r2SCAN meta-GGA gives La<sub>5</sub>Ni<sub>5</sub>Cu<sub>2</sub> (space group C2/m) a L* (CIELAB colour) of 79, an a* of 1, a CIE b* of 0.00 and a CIE 1976 a,b chroma of 1. r2SCAN meta-GGA predicts that Sc<sub>2</sub>ZrPtO (space group P4/mmm) has a L* (CIELAB colour) of 78, an a* of -8, a CIE b* of 5 and a CIE 1976 a,b chroma of 10. r2SCAN meta-GGA predicts that Ni<sub>2</sub>Cu<sub>3</sub>Zn<sub>2</sub> (space group P-1) has a L* (CIELAB colour) of 82, an a* of 1, a CIE b* of 2 and a CIE 1976 a,b chroma of 2. r2SCAN meta-GGA predicts that Ca<sub>4</sub>RhPd (space group C2/c) has a L* (CIELAB colour) of 77, an a* of -1, a CIE b* of 10 and a CIE 1976 a,b chroma of 10.